formula	system	method	remark	result
wurtzite-type ZnO(0001) capacitor with Si-terminated NiSi$_2$(111) electrodes at zero bias	8 cation planes thick, fluorite-type NiSi2 strained to fit the film, abrupt single-domain model	PBEsol on r2SCAN+rVV10 geometries	the same calculation in r2SCAN+rVV10 missed its lab check; carriers spilled into the film in r2SCAN+rVV10, so barriers and fields reflect a pinned band edge, not the interface; includes any change in the interface's bonding	change in the electron barrier on polarization switching (pointing away from the electrode minus toward it) -0.49 eV
(001)-oriented polar orthorhombic ZrO$_2$ (space group Pca2_1) between short-circuited tantalum-terminated TaN(111) electrodes	8 cation planes thick, rock-salt TaN strained to fit the film, abrupt single-domain model, polarization counted from cubic fluorite	PBEsol with a finer k-mesh on r2SCAN+rVV10 geometries	the same calculation in r2SCAN+rVV10 missed its lab check; an electrode reconstructed; includes any change in the interface's bonding	change in the electron barrier on polarization switching (pointing away from the electrode minus toward it) -0.52 eV
w-Al$_{0.67}$Sc$_{0.33}$N(0001) capacitor (Pt(111) electrodes, shorted, V = 0)	8 cation planes thick, ordered alloy with zigzag chains of the rarer cation, fcc Pt strained to fit the film, abrupt single-domain model	PBEsol with a finer k-mesh on r2SCAN+rVV10 geometries	the same calculation in r2SCAN+rVV10 missed its lab check; includes any change in the interface's bonding	change in the electron barrier on polarization switching (pointing away from the electrode minus toward it) -0.33 eV
wurtzite-type Al$_{0.67}$Sc$_{0.33}$N(0001) capacitor with N-terminated TiN(111) electrodes at zero bias	8 cation planes thick, ordered alloy with zigzag chains of the rarer cation, rock-salt TiN strained to fit the film, abrupt single-domain model	TASK on r2SCAN+rVV10 geometries	the same calculation in r2SCAN+rVV10 missed its lab check; the electrode is strained by up to 5.6%; includes any change in the interface's bonding	change in the electron barrier on polarization switching (pointing away from the electrode minus toward it) -0.08 eV
w-Al$_{0.67}$Sc$_{0.33}$N(0001) capacitor (Ta(111) electrodes, shorted, V = 0)	8 cation planes thick, ordered alloy with zigzag chains of the rarer cation, bcc Ta strained to fit the film, single domain	PBEsol on r2SCAN+rVV10 geometries	the same calculation in r2SCAN+rVV10 missed its lab check; the electrode is strained by up to 5.3%; an electrode reconstructed; an interface reacted; includes any change in the interface's bonding	change in the electron barrier on polarization switching (pointing away from the electrode minus toward it) 0.44 eV
a shorted capacitor of polar (Pca21) HfO2 (001) between Mo(110) electrodes	6 cation planes thick, bcc Mo strained to fit the film, abrupt single-domain model, polarization counted from cubic fluorite	PBEsol with a finer k-mesh on r2SCAN+rVV10 geometries	the same calculation in r2SCAN+rVV10 missed its lab check; the film is so thin that its interfaces distort its middle; includes any change in the interface's bonding	change in the electron barrier on polarization switching (pointing away from the electrode minus toward it) -0.20 eV
a shorted capacitor of tetragonal (P4mm) PbTiO3 (001) between SrO-ended SrRuO3(001) electrodes	17 cation planes thick, ending in TiO2, cubic perovskite SrRuO3 strained to fit the film, abrupt single-domain model, with Zr in place of all the outermost cations at its top interface, at the top electrode	PBEsol with a finer k-mesh on r2SCAN+rVV10 geometries	the same calculation in r2SCAN+rVV10 missed its lab check; sensitive to spin; a band edge is near the Fermi level in r2SCAN+rVV10, so carriers may spill into the film; carriers spilled into the film in r2SCAN+rVV10, so barriers and fields reflect a pinned band edge, not the interface; includes any change in the interface's bonding	change in the electron barrier on polarization switching (pointing away from the electrode minus toward it) 0.72 eV
tetragonal (P4mm) PbTiO$_3$(001) sandwiched between short-circuited Pt(001) electrodes	17 cation planes thick, ending in TiO2, fcc Pt strained to fit the film, abrupt single-domain model, with Sn in place of all the outermost cations at its top interface, at the top electrode	PBEsol on r2SCAN+rVV10 geometries	the same calculation in r2SCAN+rVV10 missed its lab check; carriers spilled into the film in r2SCAN+rVV10, so barriers and fields reflect a pinned band edge, not the interface; includes any change in the interface's bonding	change in the electron barrier on polarization switching (pointing away from the electrode minus toward it) -1.48 eV
a shorted capacitor of wurtzite Al0.67Sc0.33N (0001) between Ti-ended TiC(111) electrodes	8 cation planes thick, ordered alloy with zigzag chains of the rarer cation, rock-salt TiC strained to fit the film, abrupt single-domain model	r2SCAN+rVV10	this method missed its lab check; the electrode is strained by up to 7.1%; a band edge is near the Fermi level in r2SCAN+rVV10, so carriers may spill into the film; includes any change in the interface's bonding	change in the electron barrier on polarization switching (pointing away from the electrode minus toward it) 0.46 eV; change in the electron barrier on polarization switching (pointing away from the electrode minus toward it, scaled to a thick film) 0.47 eV; effective screening length 0.020 Å
a shorted capacitor of wurtzite AlN (0001) between Mo(110) electrodes	12 cation planes thick, bcc Mo strained to fit the film, abrupt single-domain model	PBEsol on r2SCAN+rVV10 geometries	the same calculation in r2SCAN+rVV10 missed its lab check; includes any change in the interface's bonding	change in the electron barrier on polarization switching (pointing away from the electrode minus toward it) -0.59 eV
(001)-oriented polar orthorhombic Hf$_{0.5}$Zr$_{0.5}$O$_2$ (space group Pca2_1) between short-circuited tungsten-terminated WN(0001) electrodes	8 cation planes thick, ordered alloy, NiAs-type WN strained to fit the film, abrupt single-domain model, polarization counted from cubic fluorite	RPBE on r2SCAN+rVV10 geometries	the same calculation in r2SCAN+rVV10 missed its lab check; the electrode is strained by up to 7.2%; includes any change in the interface's bonding	change in the electron barrier on polarization switching (pointing away from the electrode minus toward it) 0.05 eV
shorted capacitor of wurtzite Al0.67Sc0.33N (0001) on Pt(111) and under Ti-ended TiN(111)	8 cation planes thick, ordered alloy with zigzag chains of the rarer cation, fcc Pt and rock-salt TiN strained to fit the film, abrupt single-domain model, at the bottom electrode	r2SCAN+rVV10	this method missed its lab check; the top electrode is strained by up to 5.6%; includes any change in the interface's bonding	change in the electron barrier on polarization switching (pointing away from the electrode minus toward it) -0.37 eV; change in the electron barrier on polarization switching (pointing away from the electrode minus toward it, scaled to a thick film) -0.35 eV; effective screening length -0.014 Å
wurtzite-type GaN(0001) capacitor with Ta-terminated TaN(111) electrodes at zero bias	8 cation planes thick, rock-salt TaN strained to fit the film, single domain	r2SCAN+rVV10	this method missed its lab check; an interface reacted; a band edge is near the Fermi level in r2SCAN+rVV10, so carriers may spill into the film; includes any change in the interface's bonding	change in the electron barrier on polarization switching (pointing away from the electrode minus toward it) 0.42 eV; change in the electron barrier on polarization switching (pointing away from the electrode minus toward it, scaled to a thick film) 0.43 eV; effective screening length 0.014 Å
(001)-oriented polar orthorhombic ZrO$_2$ (space group Pca2_1) between short-circuited tantalum-terminated TaC(111) electrodes	8 cation planes thick, rock-salt TaC strained to fit the film, abrupt single-domain model, polarization counted from cubic fluorite	spin-polarized r2SCAN+rVV10 on geometries relaxed without spin	the same calculation in r2SCAN+rVV10 missed its lab check; includes any change in the interface's bonding	change in the electron barrier on polarization switching (pointing away from the electrode minus toward it) -0.60 eV
polar o-phase (Pca21) HfO$_2$ (001) layer between two grounded Co-terminated CoSi$_2$ (001) contacts	8 cation planes thick, fluorite-type CoSi2 strained to fit the film, abrupt single-domain model, polarization counted from cubic fluorite	RPBE on r2SCAN+rVV10 geometries	the same calculation in r2SCAN+rVV10 missed its lab check; the electrode is strained by up to 5.6%; includes any change in the interface's bonding	change in the electron barrier on polarization switching (pointing away from the electrode minus toward it) -1.15 eV
tetragonal-phase (P4mm) BaTiO$_3$(001) with RuO$_2$-terminated SrRuO$_3$(001) top and bottom contacts shorted together	25 cation planes thick, ending in BaO, cubic perovskite SrRuO3 strained to fit the film, abrupt single-domain model	r2SCAN+rVV10	this method missed its lab check; sensitive to spin; a band edge is near the Fermi level in r2SCAN+rVV10, so carriers may spill into the film; includes any change in the interface's bonding	change in the electron barrier on polarization switching (pointing away from the electrode minus toward it) 0.91 eV; change in the electron barrier on polarization switching (pointing away from the electrode minus toward it, scaled to a thick film) 1.22 eV; effective screening length 0.157 Å
a shorted capacitor of polar (Pca21) ZrO2 (001) between Ni-ended NiSi2(001) electrodes	8 cation planes thick, fluorite-type NiSi2 strained to fit the film, abrupt single-domain model, polarization counted from cubic fluorite	r2SCAN+rVV10	this method missed its lab check; the electrode is strained by up to 5.8%; includes any change in the interface's bonding	change in the electron barrier on polarization switching (pointing away from the electrode minus toward it) -0.13 eV; change in the electron barrier on polarization switching (pointing away from the electrode minus toward it, scaled to a thick film) -0.12 eV; effective screening length -0.010 Å
a shorted capacitor of tetragonal (P4mm) PbTiO3 (001) between TiN(001) electrodes	16 cation planes thick, ending in TiO2 below and PbO above, rock-salt TiN strained to fit the film, abrupt single-domain model, at the bottom electrode	PBEsol with a finer k-mesh on r2SCAN+rVV10 geometries	the same calculation in r2SCAN+rVV10 missed its lab check; the electrode is strained by up to 8.1%; sensitive to the k-mesh; carriers spilled into the film in r2SCAN+rVV10, so barriers and fields reflect a pinned band edge, not the interface; includes any change in the interface's bonding	change in the electron barrier on polarization switching (pointing away from the electrode minus toward it) 0.47 eV
wurtzite-type Al$_{0.67}$Sc$_{0.33}$N(0001) capacitor with Al-terminated RuAl(001) electrodes at zero bias	8 cation planes thick, ordered alloy with zigzag chains of the rarer cation, CsCl-type RuAl strained to fit the film, abrupt single-domain model	RPBE on r2SCAN+rVV10 geometries	the same calculation in r2SCAN+rVV10 missed its lab check; the electrode is strained by up to 5.5%; includes any change in the interface's bonding	change in the electron barrier on polarization switching (pointing away from the electrode minus toward it) -0.05 eV
RuAl(110)/Pca2_1-Hf$_{0.5}$Zr$_{0.5}$O$_2$(001)/RuAl(110) heterostructure under short-circuit boundary conditions	8 cation planes thick, ordered alloy, CsCl-type RuAl strained to fit the film, abrupt single-domain model, polarization counted from cubic fluorite	LDA on r2SCAN+rVV10 geometries	the same calculation in r2SCAN+rVV10 missed its lab check; includes any change in the interface's bonding	change in the electron barrier on polarization switching (pointing away from the electrode minus toward it) 0.12 eV
zero-bias MIM junction of FE HfO$_2$(111) (Pca2_1) with Ru(0001) on both sides	6 cation planes thick, hcp Ru strained to fit the film, abrupt single-domain model, polarization counted from cubic fluorite	RPBE on r2SCAN+rVV10 geometries	the same calculation in r2SCAN+rVV10 missed its lab check; includes any change in the interface's bonding	change in the electron barrier on polarization switching (pointing away from the electrode minus toward it) -0.19 eV
metal–ferroelectric–metal stack (P4mm BaTiO$_3$ (001) film, TiN (001) electrodes, short-circuited)	16 cation planes thick, ending in TiO2 below and BaO above, rock-salt TiN strained to fit the film, abrupt single-domain model, at the top electrode	r2SCAN+rVV10	this method missed its lab check; the electrode is strained by up to 6.1%; carriers spilled into the film in r2SCAN+rVV10, so barriers and fields reflect a pinned band edge, not the interface; rough, as the potential in the film isn't linear; includes any change in the interface's bonding	change in the electron barrier on polarization switching (pointing away from the electrode minus toward it) -0.28 eV; change in the electron barrier on polarization switching (pointing away from the electrode minus toward it, scaled to a thick film) -0.31 eV; effective screening length -0.040 Å
w-AlN(0001) capacitor (Ag(111) electrodes, shorted, V = 0)	8 cation planes thick, fcc Ag strained to fit the film, abrupt single-domain model	LDA on r2SCAN+rVV10 geometries	the same calculation in r2SCAN+rVV10 missed its lab check; the electrode is strained by up to 5.3%; an electrode reconstructed; includes any change in the interface's bonding	change in the electron barrier on polarization switching (pointing away from the electrode minus toward it) 1.18 eV
w-Al$_{0.67}$Sc$_{0.33}$N(0001) capacitor (Al(111) electrodes, shorted, V = 0)	8 cation planes thick, ordered alloy with zigzag chains of the rarer cation, fcc Al strained to fit the film, abrupt single-domain model, with 1/3 O added for each outermost cation at its top interface, at the bottom electrode	RPBE on r2SCAN+rVV10 geometries	the same calculation in r2SCAN+rVV10 missed its lab check; an electrode reconstructed; includes any change in the interface's bonding	change in the electron barrier on polarization switching (pointing away from the electrode minus toward it) -0.08 eV
shorted capacitor of polar (Pca21) Hf0.5Zr0.5O2 (001) on W(110) and under Mo(110)	8 cation planes thick, ordered alloy, bcc W and bcc Mo strained to fit the film, abrupt single-domain model, polarization counted from cubic fluorite, at the top electrode	PBEsol with a finer k-mesh on r2SCAN+rVV10 geometries	the same calculation in r2SCAN+rVV10 missed its lab check; sensitive to the k-mesh; includes any change in the interface's bonding	change in the electron barrier on polarization switching (pointing away from the electrode minus toward it) 0.24 eV
shorted MIM structure with rhodium-terminated RhAl(001) plates and a (001)-oriented P4mm BaTiO$_3$ insulator	17 cation planes thick, ending in TiO2, CsCl-type RhAl strained to fit the film, abrupt single-domain model	PBEsol with a finer k-mesh on r2SCAN+rVV10 geometries	the same calculation in r2SCAN+rVV10 missed its lab check; the electrode is strained by up to 5.7%; carriers spilled into the film in r2SCAN+rVV10, so barriers and fields reflect a pinned band edge, not the interface; includes any change in the interface's bonding	change in the electron barrier on polarization switching (pointing away from the electrode minus toward it) 0.41 eV
wurtzite Al$_{0.67}$Sc$_{0.33}$N(0001) sandwiched between short-circuited Ti-terminated TiB$_2$(0001) electrodes	8 cation planes thick, ordered alloy with zigzag chains of the rarer cation, AlB2-type TiB2 strained to fit the film, abrupt single-domain model	LDA on r2SCAN+rVV10 geometries	the same calculation in r2SCAN+rVV10 missed its lab check; the electrode is strained by up to 6.8%; sensitive to spin; includes any change in the interface's bonding	change in the electron barrier on polarization switching (pointing away from the electrode minus toward it) -0.98 eV
metal–ferroelectric–metal stack (P4mm BaTiO$_3$ (001) film, VN (001) electrodes, short-circuited)	17 cation planes thick, ending in BaO, rock-salt VN strained to fit the film, abrupt single-domain model	spin-polarized r2SCAN+rVV10 on geometries relaxed without spin	the same calculation in r2SCAN+rVV10 missed its lab check; carriers spilled into the film in r2SCAN+rVV10, so barriers and fields reflect a pinned band edge, not the interface; includes any change in the interface's bonding	change in the electron barrier on polarization switching (pointing away from the electrode minus toward it) -0.45 eV
zero-bias MIM junction of FE Hf$_{0.5}$Zr$_{0.5}$O$_2$(001) (Pca2_1) with W(110) on both sides	10 cation planes thick, ordered alloy, bcc W strained to fit the film, abrupt single-domain model, polarization counted from cubic fluorite	RPBE on r2SCAN+rVV10 geometries	the same calculation in r2SCAN+rVV10 missed its lab check; includes any change in the interface's bonding	change in the electron barrier on polarization switching (pointing away from the electrode minus toward it) -0.34 eV
(001)-oriented polar orthorhombic Hf$_{0.5}$Zr$_{0.5}$O$_2$ (space group Pca2_1) between short-circuited tantalum-terminated TaC(111) electrodes	8 cation planes thick, ordered alloy, rock-salt TaC strained to fit the film, abrupt single-domain model, polarization counted from cubic fluorite	r2SCAN+rVV10	this method missed its lab check; includes any change in the interface's bonding	change in the electron barrier on polarization switching (pointing away from the electrode minus toward it) -0.58 eV; change in the electron barrier on polarization switching (pointing away from the electrode minus toward it, scaled to a thick film) -0.51 eV; effective screening length -0.041 Å
a shorted capacitor of wurtzite AlN (0001) between Al(111) electrodes	8 cation planes thick, fcc Al strained to fit the film, abrupt single-domain model	RPBE on r2SCAN+rVV10 geometries	the same calculation in r2SCAN+rVV10 missed its lab check; an electrode reconstructed; includes any change in the interface's bonding	change in the electron barrier on polarization switching (pointing away from the electrode minus toward it) -0.08 eV
zero-bias MIM junction of FE Hf$_{0.5}$Zr$_{0.5}$O$_2$(111) (Pca2_1) with Ru(0001) on both sides	6 cation planes thick, ordered alloy, hcp Ru strained to fit the film, abrupt single-domain model, polarization counted from cubic fluorite, with Nb in place of all the outermost cations and 1/2 O added for each outermost cation at its top interface, at the bottom electrode	PBEsol with a finer k-mesh on r2SCAN+rVV10 geometries	the same calculation in r2SCAN+rVV10 missed its lab check; includes any change in the interface's bonding	change in the electron barrier on polarization switching (pointing away from the electrode minus toward it) -0.10 eV